Simulation summary

LiCaSb (Pnma, no. 62), (001) surface plane, terminated by Li over Sb, from the bulk band edges; HSE06; electron affinity: 1.63 eV
alpha-GaN, Mg_Ga-Beᵢ complex; HSE06; binding energy (EF at the VBM, isolated defects minus complex): 1.14 eV; binding energy (EF at midgap, isolated defects minus complex): 1.27 eV; binding energy (EF at the CBM, isolated defects minus complex): 1.27 eV; binding energy (neutral pair from neutral constituents, isolated defects minus complex): 4.33 eV
ZnIn₂SnAs₄ (I-42m, no. 121), (101) surface plane, terminated by a half layer of Zn over As, from the bulk band edges; HSE06; electron affinity: 4.58 eV
Rb2AgNbS4 (Fddd), Ti on Nb's site, in the growth that favours it most; r2SCAN+rVV10 with HSE06 band edges; midgap formation energy: 0.24 eV
AlSnSbO6 (P-31c), Ga on Sn's site, in the growth that favours it most; r2SCAN with HSE06 band edges (remark: further charges may be stable); E_f(q = 0, EF = E_VBM): 2.15 eV; E_f(q = -1, EF = E_VBM): 3.50 eV
Bi₂O₃ (P2₁/c, no. 14), v_O center, 4e (0.22, 0.56, 0.57); r2SCAN with HSE06 band edges; transition level ε(0/2+) measured from the VBM: 2.11 eV; transition level ε(0/2+) measured down from the CBM: 1.23 eV; transition level ε(2-/0) measured from the VBM: 2.54 eV; transition level ε(2-/0) measured down from the CBM: 0.79 eV
Sb2Te2S (R-3m), S vacancy, in the growth that favours it most; r2SCAN+rVV10 with HSE06 band edges; midgap formation energy: 0.92 eV
β-AgVO₃ (Cm, no. 8), Ti_V center, Wyckoff site 2a, x = 0.42, y = 0, z = 0.64; r2SCAN with HSE06 band edges; unpaired electron number in the q = 0 state: 1; unpaired electron number in the q = -1 state: 0.00
Te (R-3, no. 148), Br_Te center, under the most favorable growth conditions for the defect; r2SCAN+rVV10 with HSE06 band edges (remark: further charges may be stable); midgap formation energy: 1.10 eV
CrP3O9 (P21/c), (001) surface, ending in O (out of 3 O) over CrO (out of CrO3), O, O, P, P, half a plane of O, O, O (out of CrO2), 2 O (out of 3 O) and P, from the bulk band edges; HSE06; electron affinity: 2.93 eV
Ba₃InCl₃F₆ (P6₃/m, no. 176), (31-40) surface plane, terminated by 2 Cl over BaCl (out of BaClF₆), 2 F (out of BaClF₆), Ba, Ba, In, 2 Cl, BaClF₄ (out of BaClF₆), 6 F (out of BaClF₆) and Ba, from the bulk band edges; HSE06; electron affinity: 1.78 eV
Y₄Hf₃O₁₂ (P-1, no. 2), Y_Hf center, Wyckoff position 2i (0.11, 0.14, 0.91); r2SCAN with HSE06 band edges; acceptor ionization energy (-/0): 1.14 eV; transition level ε(-/0) measured down from the CBM: 4.98 eV
BeCdSi₂As₄ (I-4, no. 82), (101) surface plane, terminated by Cd over As and, on the other side, terminated by As over Be; r2SCAN; γ_avg: 0.92 J m-2; average isotropic surface stress (positive = tensile): 2.1 N/m
Sr₂TeF₂ (I4/mmm, no. 139), Fᵢ center; r2SCAN with HSE06 band edges; unpaired electron number in the q = +1 state: 0.00; unpaired electron number in the q = 0 state: 1; unpaired electron number in the q = -1 state: 0.00
zincblende GaP, Cd_Ga-Zn_Ga complex; r2SCAN; transition level ε(2-/-) measured from the VBM: 0.38 eV
MgSiP₂ (Pna2₁, no. 33), (110) surface plane, terminated by MgP over Mg, from the bulk band edges; r2SCAN; ionization potential: 5.43 eV
SnBrCl (Pnma), (101) surface, ending in 2 Br over Sn; r2SCAN+rVV10; occupied surface-state level above the bulk VBM: 0.11 eV; azimuthally averaged tensile surface stress: -0.1 N/m
wurtzite AlN (P63mc), Ge on Al's site next to Ge on Al's site; PBE0 (remark: the host may rearrange around Ge_Al–Ge_Al(-2)); binding energy (Ge_Al⁻ + Ge_Al⁻ → (Ge_Al–Ge_Al)²⁻, isolated defects minus complex): 0.08 eV
LiCa₂C₃H (P4/mbm, no. 127), (110) surface plane, terminated by a half layer of Li₂H₂ over Ca, from the bulk band edges; r2SCAN; ionization potential: 1.87 eV
Zn₂GeSiN₄ (I-4, no. 82), Ni_Zn center, 2c lattice site at (0, 0.5, 0.25) in reduced coordinates; r2SCAN with HSE06 band edges; transition level ε(0/+) measured from the VBM: 1.14 eV; donor ionization energy (0/+): 2.86 eV; acceptor ionization energy (-/0): 3.31 eV; transition level ε(-/0) measured down from the CBM: 0.69 eV
zincblende GaAs (F-43m, no. 216), As_Ga-Sn_Ga complex; r2SCAN; transition level ε(2+/3+) measured from the VBM: -0.04 eV; transition level ε(+/2+) measured from the VBM: 0.35 eV; transition level ε(0/+) measured from the VBM: 1.12 eV
MgCN₂ (R-3m, no. 166), (01-12) surface plane, terminated by N over MgC; r2SCAN; azimuthally averaged tensile surface stress: 0.0 N/m
CsAuCl₄ (C2/c, no. 15), (001) surface plane, terminated by a half layer of Cs over Cl, from the bulk band edges; r2SCAN+rVV10; ionization potential: 6.49 eV
wurtzite InSb, Inᵢ center, under the most favorable growth conditions for the defect; r2SCAN+rVV10 with HSE06 band edges (remark: further charges may be stable); E_f(q = +1, EF = E_VBM): 0.69 eV; E_f(q = 0, EF = E_VBM): 1.05 eV